TiTaNbAl5 (space group P4/mmm); r²SCAN+SOC; mean atomic volume 16.1 Å3/atom
TiHfCP (space group P3m1); r2SCAN meta-GGA; mean atomic volume 14.0 Å3/atom
YAlNAs (space group P3m1); MACE-MPA-0 (machine-learned potential); mean atomic volume 20.7 Å3/atom
RuRh (space group R-3m); GGA-PBEsol; mean atomic volume 13.4 Å3/atom